DFT results

crystal  space group  system  functional  result
TlLuTe2  R-3m  -  r²SCAN, of the electrons alone, at long wavelengths  optical birefringence 0.121; refraction index 3.008
tetragonal Ba$_{2}$UN$_{2}$S$_{2}$  I4/mmm, tetragonal  -  r2SCAN  net magnetic moment μ 0.00 μ_B/atom
rhombohedral perovskite CsGeCl$_{3}$  -  temperature: 300, carriers: holes, doping: 18  strained cells' stresses (r²SCAN+rVV10)  longitudinal (P-wave) modulus fed into AMSET 27 GPa
rhombohedral Hf$_{2}$Ru$_{3}$As$_{2}$  R3m, rhombohedral  -  HSE06  calculated bandgap 0.00 eV
tetragonal FeRhIr$_{4}$  P4/mmm, tetragonal  -  r2SCAN  heat of formation -0.05 eV/atom
orthorhombic SrNiSn$_{4}$  Cmcm, orthorhombic  -  PBE  heat of formation -0.33 eV/atom
Li3Br3(ClO2)2  P2  -  r²SCAN+rVV10  volume per atom 21.5 Å³/atom
tetragonal PtMoS  P4/nmm, tetragonal  -  linear response in PBEsol  total EPC strength 0.35
cubic Mg$_{2}$RhSb  F-43m, cubic  -  r2SCAN  heat of formation -0.28 eV/atom
trigonal NaCa$_{3}$N  P3m1, trigonal  -  phonons alone in r²SCAN, at 300 K  mean free path of conduction electrons at room temperature with the r2SCAN meta-GGA 29.0 nm
Hf4N5  I4/m  -  PBE  volume per atom 12.7 Å³/atom
rhombohedral LiTaF$_{6}$  R-3, rhombohedral  -  r2SCAN  static dielectric constant ε$_{0}$ 6.1
KAgCrO4  P63  -  HSE06  calculated lowest direct bandgap 3.55 eV
orthorhombic Sr$_{3}$In$_{2}$Ge  Cmcm, orthorhombic  -  r²SCAN+rVV10  mass per unit volume 4.72 g/cc; formation energy with respect to competing phases 26 meV atom⁻¹; cohesive energy 3.15 eV/atom; Fermi-level density of states 0.40 per eV per atom
tetragonal NaMgBN$_{2}$  P4/nmm, tetragonal  -  r2SCAN  calculated bandgap 1.99 eV
triclinic TiGe$_{2}$TeF$_{6}$  P1, triclinic  -  HSE06  calculated lowest direct bandgap 1.48 eV
cubic Sm$_{3}$GeC  Pm-3m, cubic  -  r2SCAN  volume per atom 24.1 Å³/atom
LiLaSe₂  No. 141  -  HSE06  calculated bandgap 2.46 eV
monoclinic PdZrTe$_{4}$  Pc, monoclinic  -  r2SCAN  heat of formation -0.62 eV/atom
hexagonal CsTaO$_{2}$F$_{2}$  P-62m, hexagonal  -  r2SCAN  r2SCAN-calculated ε$_{inf}$ 3.04
hexagonal Sc$_{2}$CCl  P6$_{3}$/mmc, hexagonal  -  PBEsol  phonon-limited resistivity along the most conductive direction at room temperature 19.43 μΩ-cm; resistivity anisotropy ρ$_{max}$/ρ$_{min}$ 13.71; electron-phonon resistivity at 77 K in the Ziman approximation 1.88 μΩ-cm; phonon-limited temperature coefficient of resistivity α (300 K) 0.444 % per K; electron mean free time in the Drude model at room temperature 14.8 fs; PBEsol plasma energy 3.43 eV
hexagonal K$_{3}$Ba$_{2}$Cu$_{2}$  P-6m2, hexagonal  -  PBEsol  mass per unit volume 2.57 g/cc; Fermi-level density of states 0.72 per eV per atom
trigonal K$_{2}$Zn$_{2}$AlAs$_{3}$  P3m1, trigonal  -  r2SCAN  maximum zone-center phonon frequency without the nonanalytic correction 353 cm-1; frequency ω of the phonon with the highest Raman intensity 256 cm-1; Raman efficiency of the most intense line above 50 cm⁻¹ 1374.5 10⁻⁹ per cm and steradian; Raman efficiency summed over all non-longitudinal modes above 50 cm⁻¹ 2856.8 10⁻⁹ per cm and steradian; area fraction of the strongest peak in the Raman spectrum 48 %
tetragonal CuHg$_{2}$Cl$_{2}$  P-4m2, tetragonal  -  r²SCAN, from the optical spectrum  plasma frequency of the conduction electrons 2.80 eV